Calculated properties

The (010) surface of RuLa₃ (space group Pnma) was studied in r²SCAN, where its WF equals 2.62 eV.
Within HSE06, Al₃BaLiN₄ (space group P4₂/m) is found to have a computed E_gap of 3.47 eV.
Within r2SCAN+U, TiMnO₄ (space group P2/c) is found to have a modulus of rigidity of 120 GPa and a modulus of elasticity of 307 GPa.
Within r²SCAN, the (041) surface of Cu₆BaSi₂ (space group Cmcm) is found to have an E_surf of 1.18 J/m2.
Within r²SCAN, Ta₃CsTeSe₂S₃ (space group Amm2) is found to have a net magnetization of 0.00 μB per atom.
Within r²SCAN, Pb₃Zr₄C₃ (space group R3̄m) is found to have a formation energy per atom of -0.69 eV per atom.
TaHf₂O₂N₃ (space group Cmcm) was studied in r²SCAN, where its formation energy per atom equals -2.41 eV per atom.
Ga₅Ni₄Co₃ (space group Pmm2) was studied in r²SCAN, where its density equals 8.92 g/cc, its energy relative to competing phases equals 51 meV per atom, its cohesive energy per atom equals 4.18 eV per atom and its total DOS at the Fermi energy equals 0.47 per eV per atom.
GaNi₃Si₅ (space group P3m1) was studied in r²SCAN, where its atomic volume equals 13.2 Å^3/atom.
Within r²SCAN, BiSrO₃ (space group C2/m) is found to have a modulus of rigidity of 49 GPa and a modulus of elasticity of 131 GPa.
Within r2SCAN+U, at the ground state's structure, GaLuBaO₂S₂ (space group Pnma) is found to have an estimated energy of the trivalent cerium 5d state below the bottom of the conduction band of 0.67 eV.
InCoW₂ (space group I4/mmm) was studied in r²SCAN, where its maximum local magnetic moment equals 1.30 μB, its saturation magnetic polarisation J_s equals 0.00 T, its magnitude of the spin polarisation P at the Fermi energy equals 0.00 % and its energy by which FM order is favored over the best competing order equals -15.7 meV per magnetic atom.
Within r2SCAN, against HSE06's band edges, interstitial H in Mg12TeS11 (space group P21/m) is found to have a defect formation energy of interstitial hydrogen in the +1 charge state for E_F at the top of the valence band of 1.57 eV.
Within r²SCAN, Nb2SiCAs2 (space group P-4m2) is found to have a density of 7.15 g/cc, a cohesive energy per atom of 5.33 eV per atom and a total DOS at the Fermi energy of 0.251 per eV per atom.
AlScN₂ (space group Pna2₁) was studied in r2SCAN+rVV10, where its net magnetization equals 0.00 μB per atom.
LiNbO3-type magnesium metastannate was studied in HSE06, where its electron complexity factor (HSE06) equals 1, its effective mass m* of electrons along the axis of smallest mass from the HSE06 hybrid functional equals 0.32 m_e, its HSE06 electron effective mass along the heaviest direction equals 0.33 m_e, its assured N_v*K* for electrons (HSE06) equals 1, its assured electron density-of-states effective mass (HSE06) equals 0.32 m_e and its minimum direct CB1–CB2 splitting near the CBM (HSE06, up to 5 eV) equals 4.05 eV.